| Compound | Symmetry | Functional | Remark | Bulk modulus [GPa] |
|---|---|---|---|---|
| rhodium copper tin silicide Rh6Cu3SnSi2 | Immm | DFT (PBEsol) | - | 233 |
| Ti3NbMoGa3 intermetallic | P4mm | SevenNet-l3i5 (machine-learned potential) | doubtful: it relaxed to a cell whose proportions differ from the given one's by over 8% | 137 |
| barium radium palladium oxide BaRa3Pd2O6 | C2 | PET-MAD-S 1.6 (machine-learned potential) | - | 87 |
| Y2RhAuAl4 intermetallic | Amm2 | DFT (PBEsol) | - | 101 |
| GaPS2Se2 | P1 | DFT (PBEsol) | - | 23 |
| BaPtInSn2 | Imm2 | PET-MAD-S 1.6 (machine-learned potential) | - | 63 |
| Ga2CdGeO6 | P-3m1 | SevenNet-l3i5+D3(BJ) (machine-learned potential) | - | 82 |
| Ca3Mg2Al intermetallic | P4/mmm | DFT (PBEsol) | - | 30 |
| cesium rubidium selenide CsRbSe | P4/nmm | PET-OMAD-S (machine-learned potential) | - | 14 |
| Cs3ClI2 | P-3m1 | MACE-MPA-0 (machine-learned potential) | - | 8 |
| Ir3Mg | Cmmm | PET-MAD-S 1.6 (machine-learned potential) | - | 238 |
| Ba4AsSe2F | P2/m | PET-MAD-S 1.6+D3(BJ) (machine-learned potential) | - | 35 |
| zinc vanadium telluride ZnV2Te4 | C2/m | MACE-MPA-0 (machine-learned potential) | - | 42 |
| HfRuFeAl intermetallic | F-43m | DFT (PBEsol) | - | 195 |
| NbTaAu5AgS8 | P-4m2 | DFT (PBEsol) | - | 40 |
| K3NaN4I2 | Cm | DFT (PBEsol) | - | 13 |
| TaCu3SeS2Te | Cm | DFT (PBEsol) | - | 43 |
| Zn4HgSSe4 | R3m | CAM-B3LYP | - | 63 |
| scandium zirconium phosphide ScZrP2 | I41/amd | PET-OMAD-S (machine-learned potential) | - | 121 |
| Hf3ZnCd2Ga6 intermetallic | C2/m | PET-OMat-S (machine-learned potential) | - | 92 |
| Pd2Ag2Al | I4/mmm | PET-OMat-S (machine-learned potential) | - | 116 |
| La6As2SbBi2P | C2/m | MACE-MPA-0 (machine-learned potential) | - | 53 |
| Hf2Zr2C | P-3m1 | HSE12s | - | 123 |
| MgCd2Zn2O5 | R3m | HISS | - | 129 |
| W2Co3Al intermetallic | Cmmm | EAM (force field) | - | 173 |
| Cs2TeI6 (cesium tellurium iodide) | Fm-3m | DFT (PBEsol) | - | 12 |
| tantalum niobium titanium carbide TaNbTi2C2 | P3m1 | MACE-MPA-0 (machine-learned potential) | - | 196 |
| Sc3Ag2Zn intermetallic | P4/mmm | MACE-MPA-0 (machine-learned potential) | - | 68 |
| rubidium chromium sulfide RbCrS2 | R3m | PBEsol0 | - | 63 |
| Cd2I3Cl3 | C2 | N12 | - | 2 |
| Ba4SbCl5 | Immm | DFT (PBEsol) | - | 27 |
| calcium platinum silicide Ca2Pt3Si | R-3m | HSE06 hybrid DFT | - | 131 |